gas-phase dissociative electron attachment e⁻ + Ru(Me-amd)(CO)2 → Ru(CO)2⁻ + Me-amd, Me-amd: N,N'-dimethylacetamidinato
functional: r2SCAN-D4//ωB97X-D3(BJ)
remark: not checked against measurements
Eth (thermochemical, 0 K): 2.41 eV

gas-phase dissociative electron attachment e⁻ + i-C4H10 → tBu⁻ + H, parent molecule: isobutane
functional: B2GP-PLYP-D3(BJ)//ωB97X-D3(BJ)
remark: not checked against measurements
Eth (thermochemical, 0 K): 4.12 eV

gas-phase dissociative electron attachment e⁻ + ZnEt(NHMe) → Zn(NHMe) + C2H5⁻
functional: CCSD(T)//ωB97X-D3(BJ)
remark: not checked against measurements
Eth (thermochemical, 0 K): 3.35 eV

gas-phase dissociative ionization e⁻ + Zr(NMe2)2(OH) → Zr(NMe2)2⁺ + OH + 2 e⁻
functional: r2SCAN-D4//ωB97X-D3(BJ)
remark: not checked against measurements
Eth (thermochemical, 0 K): 10.94 eV

reaction SiF3(NCO)(g) + e⁻ → SiF3⁺(g) + NCO(g) + 2e⁻
functional: ωB97M-V//ωB97X-D3(BJ)
remark: not checked against measurements
Eth (thermochemical, 0 K): 14.52 eV

gas-phase dissociative electron attachment e⁻ + BH(NHMe)2 → BH(NHMe)⁻ + NHMe
functional: CCSD(T)//ωB97X-D3(BJ)
remark: not checked against measurements
Eth (thermochemical, 0 K): 5.21 eV

gas-phase ion-pair formation e⁻ + SiF3(NMe2) → SiF2(NMe2)⁺ + F⁻ + e⁻
functional: CCSD(T)//ωB97X-D3(BJ)
remark: not checked against measurements
Eth (thermochemical, 0 K): 10.75 eV

the gas-phase dissociative electron attachment e⁻ + WF2(OH) → WF2 + OH⁻
functional: ωB97M-V//ωB97X-D3(BJ)
remark: not checked against measurements; a ground state's spin is unsure
Eth (thermochemical, 0 K): 2.46 eV

gas-phase dissociative ionization e⁻ + GeH2(SMe2) → GeH(SMe2) + H⁺ + 2 e⁻
functional: ωB97M-V//ωB97X-D3(BJ)
remark: not checked against measurements
Eth (thermochemical, 0 K): 16.43 eV

gas-phase electron-impact dissociative ionization e + AsF2Cl → AsF2⁺ + Cl + 2e
functional: B2GP-PLYP-D3(BJ)//ωB97X-D3(BJ)
remark: not checked against measurements
Eth (thermochemical, 0 K): 12.46 eV

electron-impact fragmentation of SnF3Br gas into the cation SnF2Br⁺ and the atomic anion F⁻
functional: CCSD(T)//ωB97X-D3(BJ)
remark: not checked against measurements
Eth (thermochemical, 0 K): 10.58 eV

gas-phase EI fragmentation pathway SbHBr2 + e⁻ → SbBr2 + H⁺ + 2e⁻
functional: PBE0-D3(BJ)//ωB97X-D3(BJ)
remark: not checked against measurements
Eth (thermochemical, 0 K): 16.10 eV

gas-phase dissociative electron attachment e⁻ + Ge(vinyl) → Ge⁻ + C2H3
functional: B2GP-PLYP-D3(BJ)//ωB97X-D3(BJ)
remark: not checked against measurements
Eth (thermochemical, 0 K): 1.90 eV

gas-phase dissociative ionization e⁻ + BMe3(PH3) → BMe2(PH3) + CH3⁺ + 2 e⁻
functional: B2GP-PLYP-D3(BJ)//ωB97X-D3(BJ)
remark: not checked against measurements
Eth (thermochemical, 0 K): 13.26 eV

O⁺ + Cl + 2e⁻ channel of gas-phase ClO electron ionization
functional: B2GP-PLYP-D3(BJ)//ωB97X-D3(BJ)
remark: not checked against measurements
Eth (thermochemical, 0 K): 16.17 eV

dissociative electron attachment to gas-phase SiHF yielding H⁻ and SiF
functional: ωB97M-V//ωB97X-D3(BJ)
remark: not checked against measurements
Eth (thermochemical, 0 K): 2.42 eV